Calculated properties

According to DFT-r2SCAN, cubic V6CoPd in Pm-3 has an E_f of -0.14 eV atom⁻¹.
According to DFT-r2SCAN, HfCoRu2B in P4/mmm has an E_f of -0.48 eV atom⁻¹.
At the r2SCAN+rVV10 level, cubic AlTa4Te4Se4 in F-43m shows an E_f of -0.70 eV atom⁻¹.
At the r2SCAN+U level, triclinic NaCu2UI8 in P-1 shows an E_f of -0.76 eV atom⁻¹.
According to DFT-r2SCAN, monoclinic K2GeCl4F2 in C2/m has an E_f of -2.05 eV atom⁻¹.
According to r2SCAN+rVV10, C8H14CaN4O8S2 in P-1 has an E_f of -0.77 eV atom⁻¹.
According to DFT-r2SCAN, trigonal ordered K1.5Na0.5BeF4 in P-3m1 has an E_f of -3.31 eV atom⁻¹.
According to r2SCAN+U, monoclinic Ba7CuFe6F34 in C2/m has an E_f of -3.32 eV atom⁻¹.
According to r2SCAN+rVV10, rhombohedral K3Tl3GeBr8 in R-3m has an E_f of -1.26 eV atom⁻¹.
At the DFT-r2SCAN level, body-centered cubic aluminum shows an E_f of 0.11 eV atom⁻¹.
At the r2SCAN+U+rVV10 level, TlSrMnCl6 in P-3 shows an E_f of -1.74 eV atom⁻¹.
At the DFT-r2SCAN level, ScMgRh2 in P4/mmm shows an E_f of -0.84 eV atom⁻¹.
At the DFT-r2SCAN level, monoclinic Pd2InTe in P21/c shows an E_f of -0.48 eV atom⁻¹.
According to DFT-r2SCAN, hexagonal K2PdO3 in P63/mcm has an E_f of -1.14 eV atom⁻¹.
At the DFT-r2SCAN level, monoclinic Hf4Cr2In5 in P2/m shows an E_f of -0.12 eV atom⁻¹.
According to DFT-r2SCAN, rhombohedral NiCr3S6 in R-3 has an E_f of -0.85 eV atom⁻¹.